DFT results

PBE0-D3(BJ)/SMD//B3LYP-D4 with 12 explicit outer waters predicts that the aqueous ligand substitution [Au(C$_2$H$_7$NO)(H$_2$O)$_3$]³⁺ + C$_2$H$_7$NO → [Au(C$_2$H$_7$NO)$_2$(H$_2$O)]³⁺ + 2 H$_2$O (ligand, in any protonation state: ethanolamine) (remark: the same calculation in ωB97M-V/SMD missed its lab check; the method's mean absolute error on like measurements is 3.3 log units) has a log10 of the complex formation constant at 25 °C of 11.9.
ωB97M-V/SMD//B3LYP-D4 with no outer waters predicts that the aqueous ligand substitution [Ru(C$_2$H$_8$N$_2$)$_2$(H$_2$O)$_2$]³⁺ + C$_2$H$_8$N$_2$ → [Ru(C$_2$H$_8$N$_2$)$_3$]³⁺ + 2 H$_2$O (ligand, in any protonation state: ethylenediamine) (remark: this method missed its lab check; the method's mean absolute error on like measurements is 9.3 log units) has a log10 of the complex formation constant at 25 °C of 20.1 and a standard Gibbs free energy of reaction at 25 °C of -114.7 kJ/mol.
LC-ωPBE-D3(BJ)/SMD//B3LYP-D4 with no outer waters predicts that the reaction [Rh(H$_2$O)$_6$]³⁺ + C$_6$H$_5$N$_3$ ⇌ [Rh(C$_6$H$_5$N$_3$)(H$_2$O)$_5$]³⁺ + H$_2$O in aqueous solution (ligand, in any protonation state: benzotriazole) (remark: the same calculation in ωB97M-V/SMD missed its lab check; the method's mean absolute error on like measurements is 10.4 log units) has a log10 of the complex formation constant at 25 °C of 8.8.
r2SCAN-D4/SMD//B3LYP-D4 with 12 explicit outer waters gives the aqueous-phase complex formation equilibrium [V(H$_2$O)$_6$]³⁺ + H$_2$PO$_4$⁻ ⇄ [V(H$_2$PO$_4$)(H$_2$O)$_5$]²⁺ + H$_2$O (ligand, in any protonation state: phosphate) (remark: the same calculation in ωB97M-V/SMD missed its lab check; the method's mean absolute error on like measurements is 2.9 log units) a log10 of the complex formation constant at 25 °C of 0.2.
LC-ωPBE-D3(BJ)/SMD//B3LYP-D4 with no outer waters predicts that [Co(H$_2$O)$_6$]²⁺ + C$_4$H$_5$NO$_4$²⁻ = [Co(C$_4$H$_5$NO$_4$)(H$_2$O)$_3$] + 3 H$_2$O (aqueous) (ligand, in any protonation state: L-aspartate) (remark: the same calculation in ωB97M-V/SMD missed its lab check; the method's mean absolute error on like measurements is 10.4 log units) has a log10 of the complex formation constant at 25 °C of 22.3.
PBE0-D3(BJ)/SMD//B3LYP-D4 with 12 explicit outer waters gives the aqueous equilibrium [Mn(SO4)(H2O)5] + SO4²⁻ ⇌ [Mn(SO4)2(H2O)4]²⁻ + H2O (ligand, in any protonation state: sulfate) (remark: the same calculation in ωB97M-V/SMD missed its lab check; the method's mean absolute error on like measurements is 3.3 log units) a log10 of the complex formation constant at 25 °C of -0.1.
PBE0-D3(BJ)/SMD//B3LYP-D4 with no outer waters gives the displacement of one H$_2$O from [Co(CH$_2$N$_5$)(H$_2$O)$_5$]²⁺(aq) by CH$_2$N$_5$⁻(aq) to form [Co(CH$_2$N$_5$)(CH$_3$N$_5$)(OH)(H$_2$O)$_3$]⁺(aq) (ligand, in any protonation state: 5-aminotetrazolate) (remark: the same calculation in ωB97M-V/SMD missed its lab check; the method's mean absolute error on like measurements is 10.0 log units; a ligand is largely a radical, so the oxidation state is only formal) a log10 of the complex formation constant at 25 °C of 4.8.
ωB97M-V/SMD//B3LYP-D4 with 12 explicit outer waters predicts that [Au(C$_2$O$_4$)(H$_2$O)$_2$]^+ + C$_2$O$_4$^2- = [Au(C$_2$O$_4$)$_2$]^- + 2 H$_2$O (aqueous) (ligand, in any protonation state: oxalate) (remark: this method missed its lab check; the method's mean absolute error on like measurements is 2.5 log units) has a log10 of the complex formation constant at 25 °C of 8.8 and a standard Gibbs free energy of reaction at 25 °C of -50.0 kJ/mol.
LC-ωPBE-D3(BJ)/SMD//B3LYP-D4 with no outer waters predicts that the aqueous equilibrium [VO(H2O)5]²⁺ + C4H4O6²⁻ ⇌ [VO(C4H4O6)(H2O)3] + 2 H2O (ligand, in any protonation state: L-tartrate) (remark: the same calculation in ωB97M-V/SMD missed its lab check; the method's mean absolute error on like measurements is 10.4 log units) has a log10 of the complex formation constant at 25 °C of 16.0.
ωB97M-V/SMD//B3LYP-D4 with no outer waters predicts that the aqueous complexation [Ag(SO$_4$)(H$_2$O)$_3$]⁻ + SO$_4$²⁻ = [Ag(SO$_4$)$_2$]³⁻ + 3 H$_2$O (ligand, in any protonation state: sulfate) (remark: this method missed its lab check; the method's mean absolute error on like measurements is 9.3 log units; a structure keeps a stray imaginary mode) has a log10 of the complex formation constant at 25 °C of 2.3 and a standard Gibbs free energy of reaction at 25 °C of -13.0 kJ/mol.
LC-ωPBE-D3(BJ)/SMD//B3LYP-D4 with no outer waters predicts that the complexation reaction [Mn(H$_2$O)$_6$]³⁺ + C$_4$H$_4$O$_6$²⁻ = [Mn(C$_4$H$_4$O$_6$)(H$_2$O)$_4$]⁺ + 2 H$_2$O in water (ligand, in any protonation state: L-tartrate) (remark: the same calculation in ωB97M-V/SMD missed its lab check; the method's mean absolute error on like measurements is 10.4 log units) has a log10 of the complex formation constant at 25 °C of 30.2.
LC-ωPBE-D3(BJ)/SMD//B3LYP-D4 with no outer waters predicts that the equilibrium between [Ba(H$_2$O)$_9$]²⁺ + C$_2$H$_4$O$_7$P$_2$⁴⁻ and [Ba(C$_2$H$_4$O$_7$P$_2$)(H$_2$O)$_4$]²⁻ + 5 H$_2$O in water (ligand, in any protonation state: 1-hydroxyethane-1,1-diphosphonate) (remark: the same calculation in ωB97M-V/SMD missed its lab check; the method's mean absolute error on like measurements is 10.4 log units) has a log10 of the complex formation constant at 25 °C of 19.8.
r2SCAN-D4/SMD//B3LYP-D4 with no outer waters gives the aqueous equilibrium [Cu(H2PO4)2(H2O)4] + H2PO4⁻ ⇌ [Cu(H2PO4)3(H2O)2]⁻ + 2 H2O (ligand, in any protonation state: phosphate) (remark: the same calculation in ωB97M-V/SMD missed its lab check; the method's mean absolute error on like measurements is 10.1 log units) a log10 of the complex formation constant at 25 °C of 6.5.
LC-ωPBE-D3(BJ)/SMD//B3LYP-D4 with no outer waters gives the reaction [Ti(H$_2$O)$_6$]³⁺ + NH$_2$OH ⇌ [Ti(NH$_2$OH)(H$_2$O)$_5$]³⁺ + H$_2$O in aqueous solution (ligand, in any protonation state: hydroxylamine) (remark: the same calculation in ωB97M-V/SMD missed its lab check; the method's mean absolute error on like measurements is 10.4 log units) a log10 of the complex formation constant at 25 °C of 7.0.
ωB97M-V/C-PCM//B3LYP-D4 with no outer waters predicts that the aqueous equilibrium [Fe(C2H4NO2)2(H2O)2]⁺ + C2H4NO2⁻ ⇌ [Fe(C2H4NO2)3] + 2 H2O (ligand, in any protonation state: glycinate) (remark: the same calculation in ωB97M-V/SMD missed its lab check) has a log10 of the complex formation constant at 25 °C of 21.0.
r2SCAN-D4/SMD//B3LYP-D4 with 12 explicit outer waters predicts that the equilibrium between [Mn(H$_2$O)$_6$]²⁺ + C$_{10}$H$_{12}$N$_2$O$_8$⁴⁻ and [Mn(C$_{10}$H$_{12}$N$_2$O$_8$)(H$_2$O)]²⁻ + 5 H$_2$O in water (ligand, in any protonation state: ethylenediaminetetraacetate) (remark: the same calculation in ωB97M-V/SMD missed its lab check; the method's mean absolute error on like measurements is 2.9 log units) has a log10 of the complex formation constant at 25 °C of 31.1.